Simulation summary

Q: What does r2SCAN give for substitutional iridium on the cobalt site (next to 5 Si and 3 V) in VCo₂Si₃ (R3m, no. 160) (1/8 substitution)?
A: The density of states within about 0.4 eV of the Fermi level is 0.468 states/eV per atom.

Task: estimate the r2SCAN result for a neutral Zr vacancy in Zr3Ti3GeSi2 (P31m) (27-atom cell).
Answer: density of states within about 0.4 eV of the Fermi level 0.763 states/eV per atom